Calculations on interstitial Be paired with Fe incorporated on the Ga sublattice (Be_{i}–Fe_{Ga}) in wurtzite gallium nitride (No. 186) (charge +2, spin 5/2, about Cs symmetry, nucleus: Be with 3 N at 1.66 to 1.67 Å and 6 Ga at 2.26 to 2.61 Å, part of the defect, 3.75 Å from the atom with the most spin) with HSE06 yield a p-projected spin magnetization within the atom's PAW sphere of 0.007 electrons.
Calculations on interstitial H paired with O incorporated on the N sublattice (H_{i}–O_{N}) in cubic boron nitride (No. 216) (charge +1, spin 1/2, about C3v symmetry, nucleus: O with 1 H at 1.14 Å and 3 B at 1.58 Å, part of the defect, 1.14 Å from the atom with the most spin) with HSE06 (remark: this charge is never the stable one) yield a p-projected spin magnetization within the atom's PAW sphere of 0.193 electrons.
With HSE06, we obtain for Si incorporated on the Ga sublattice paired with Fe incorporated on the Ga sublattice (Si_{Ga}–Fe_{Ga}) in monoclinic gallium oxide (charge +1, spin 5/2, on the Ga site with 4 O at a mean 1.84 Å and the Ga site with 6 O at a mean 2.00 Å, about Cs symmetry, nucleus: O with 1 Si at 1.65 Å and 1 Fe at 2.10 Å, 2.1 Å from the atom with the most spin) a p-projected spin magnetization within the atom's PAW sphere of 0.050 electrons.
Calculations on Pt on Al's site in wurtzite AlN (P63mc) (charge +2, spin 1/2, about Cs symmetry, nucleus: N with 3 Al at 1.94 to 1.95 Å and 1 Pt at 1.97 Å, 1.97 Å from the atom with the most spin) with HSE06 yield a p-projected spin magnetization within the atom's PAW sphere of 0.047 electrons.
Calculations on an O-site vacancy paired with Sc incorporated on the Zr sublattice (V_{O}–Sc_{Zr}) in monoclinic zirconia (charge +2, spin 1/2, on the O site with 3 Zr at a mean 2.09 Å, about C1 symmetry, nucleus: O with 2 Zr at 2.05 to 2.18 Å and 1 Sc at 2.11 Å, 2.51 Å from the atom with the most spin) with HSE06 yield a p-projected spin magnetization within the atom's PAW sphere of 0.103 electrons.
With HSE06, we obtain for an O interstitial paired with Ge incorporated on the Al sublattice (O_{i}–Ge_{Al}) in α-alumina (charge 0, spin 1/2, about C1 symmetry, nucleus: O with 4 Al at 1.82 to 1.99 Å, 2.16 Å from the atom with the most spin) (remark: this charge is never the stable one) a p-projected spin magnetization within the atom's PAW sphere of 0.036 electrons.
With HSE06, we obtain for F incorporated on the O sublattice paired with Al incorporated on the Ti sublattice (F_{O}–Al_{Ti}) in anatase titanium dioxide (No. 141) (charge +1, spin 1/2, about C1 symmetry, nucleus: O with 1 Al at 1.94 Å and 2 Ti at 2.07 to 2.28 Å, with the most spin) (remark: a lower, rearranged state exists) a p-projected spin magnetization within the atom's PAW sphere of 0.707 electrons.
With HSE06, we obtain for an O-site vacancy paired with Mg incorporated on the Hf sublattice (V_{O}–Mg_{Hf}) in o-hafnium oxide (No. 29) (charge +1, spin 1/2, on the O site with 3 Hf at a mean 2.10 Å, about C1 symmetry, nucleus: O with 3 Hf at 2.04 to 2.23 Å, 2.56 Å from the atom with the most spin) (remark: this charge is never the stable one; the electron may be partly the host's own) a p-projected spin magnetization within the atom's PAW sphere of 0.074 electrons.
Calculations on a vacancy of O next to a vacancy of Si in ZrSiO4 (I41/amd) (charge -1, spin 1/2, about C1 symmetry, nucleus: O with 1 Si at 1.62 Å and 2 Zr at 2.27 to 2.28 Å, 2.23 Å from the atom with the most spin) with HSE06 (remark: this charge is never the stable one) yield a p-projected spin magnetization within the atom's PAW sphere of 0.067 electrons.
With HSE06, we obtain for W incorporated on the Hf sublattice paired with Sr incorporated on the Hf sublattice (W_{Hf}–Sr_{Hf}) in ordered Hf0.5Zr0.5O2 (No. 7) (polar orthorhombic phase, Hf and Zr in alternate (001) planes, charge +1, spin 1/2, about C1 symmetry, nucleus: O with 1 O at 2.08 Å, 2 Zr at 2.20 to 2.33 Å and 2 Hf at 2.21 to 2.24 Å, 2.08 Å from the atom with the most spin) (remark: this charge is never the stable one) a p-projected spin magnetization within the atom's PAW sphere of 0.306 electrons.
Calculations on Al on Y's site next to Ge on Y's site in cubic Y2O3 (Ia-3) (charge 0, spin 1/2, on the Y site with 6 O at a mean 2.28 Å and the Y site with 6 O at a mean 2.28 Å, about C1 symmetry, nucleus: O with 1 Ge at 1.89 Å and 3 Y at 2.37 to 2.47 Å, 1.89 Å from the atom with the most spin) with HSE06 (remark: this charge is never the stable one) yield a p-projected spin magnetization within the atom's PAW sphere of 0.081 electrons.